Calculated properties

Task: estimate the harmonic transition-state theory on rev-vdW-DF2 result for the reaction TaBr5* + AlI2* → TaBr4* + AlBrI2* on the Al-terminated Al3Ta(110) surface (remark: this method missed its lab check on barriers; close to its periodic image, so may depend on the cell's size).
Answer: log10 of the forward rate constant in s⁻¹ (200 °C, per site at unit coverages) 12.4, log10 of the forward rate constant in s⁻¹ (300 °C, per site at unit coverages) 12.4, log10 of the forward rate constant in s⁻¹ (400 °C, per site at unit coverages) 12.4 and log10 of the backward rate constant in s⁻¹ (300 °C, per site at unit coverages) -0.8

Task: estimate the harmonic transition-state theory on r2SCAN+rVV10//rev-vdW-DF2 result for the surface reaction CHC* → C2* + H* on the Si-terminated IrSi(011) surface (axes b < a < c) (remark: the same calculation in rev-vdW-DF2 missed its lab check on barriers).
Answer: log10 of the forward rate constant in s⁻¹ (200 °C) -8.0, log10 of the forward rate constant in s⁻¹ (300 °C) -4.2, log10 of the forward rate constant in s⁻¹ (400 °C) -1.6 and log10 of the backward rate constant in s⁻¹ (300 °C, per site at unit coverages) 2.1

Task: estimate the harmonic transition-state theory on r2SCAN+rVV10//rev-vdW-DF2 result for H loss from cyclo[C(CH2CH2)CHCHCHCH]* to the surface, giving cyclo[C(CHCH2)CHCHCHCH]* + H*, on Ru(10-11) (remark: the same calculation in rev-vdW-DF2 missed its lab check on barriers).
Answer: log10 of the forward rate constant in s⁻¹ (200 °C) 11.0, log10 of the forward rate constant in s⁻¹ (300 °C) 11.4, log10 of the forward rate constant in s⁻¹ (400 °C) 11.7 and log10 of the backward rate constant in s⁻¹ (300 °C, per site at unit coverages) 3.0

Q: What does harmonic transition-state theory on rev-vdW-DF2 give for NbBr* dissociation to Nb* and Br* on the Si-terminated NbSi2(10-12) surface (remark: this method missed its lab check on barriers)?
A: The log10 of the forward rate constant in s⁻¹ (200 °C) is 1.5, the log10 of the forward rate constant in s⁻¹ (300 °C) is 3.4 and the log10 of the forward rate constant in s⁻¹ (400 °C) is 4.7.

Task: estimate the harmonic transition-state theory on rev-vdW-DF2 result for the elementary step HBr* + O* → OH* + Br* on Mo5Si3(110) with Si termination (remark: this method missed its lab check on barriers).
Answer: log10 of the forward rate constant in s⁻¹ (200 °C, per site at unit coverages) 11.7, log10 of the forward rate constant in s⁻¹ (300 °C, per site at unit coverages) 11.8, log10 of the forward rate constant in s⁻¹ (400 °C, per site at unit coverages) 11.9 and log10 of the backward rate constant in s⁻¹ (300 °C, per site at unit coverages) 2.5

Task: estimate the harmonic transition-state theory on rev-vdW-DF2 result for the H-transfer step from adsorbed CH3C(CH3)O to the Mo(110) surface, CH3C(CH3)O* → CH3C(CH2)O* + H* (remark: this method missed its lab check on barriers).
Answer: log10 of the forward rate constant in s⁻¹ (200 °C) 9.6, log10 of the forward rate constant in s⁻¹ (300 °C) 10.1, log10 of the forward rate constant in s⁻¹ (400 °C) 10.6, log10 of the backward rate constant in s⁻¹ (300 °C, per site at unit coverages) 3.6 and log10 of the reaction probability per collision from the gas (300 °C) 0.0

Q: What does harmonic transition-state theory on rev-vdW-DF2 give for H loss from cyclo[CH2CH2CH2CH2CH2CH2CH2CH]* to the surface, giving cyclo[CH2CH2CH2CH2CH2CH2CHCH]* + H*, on Ir(111) (remark: this method missed its lab check on barriers)?
A: The log10 of the forward rate constant in s⁻¹ (200 °C) is 9.7, the log10 of the forward rate constant in s⁻¹ (300 °C) is 10.3, the log10 of the forward rate constant in s⁻¹ (400 °C) is 10.8 and the log10 of the backward rate constant in s⁻¹ (300 °C, per site at unit coverages) is 5.8.

Q: What does harmonic transition-state theory on rev-vdW-DF2 give for the reaction CHCHCHCHCHCHO* + O* → CHCHCHCHCHCO* + OH* on Rh(111) (remark: this method missed its lab check on barriers)?
A: The log10 of the forward rate constant in s⁻¹ (200 °C, per site at unit coverages) is -0.8, the log10 of the forward rate constant in s⁻¹ (300 °C, per site at unit coverages) is 1.7, the log10 of the forward rate constant in s⁻¹ (400 °C, per site at unit coverages) is 3.4 and the log10 of the backward rate constant in s⁻¹ (300 °C, per site at unit coverages) is 0.5.